Task: estimate the HSEsol result for La2YMn4Sn4 in Immm, #71 (remark: not the ground state; doubtful: it includes the strain energy of another functional's geometry).
Answer: mixing enthalpy with respect to Immm La3Mn4Sn4 and Immm Y3Mn4Sn4 14.99 meV atom⁻¹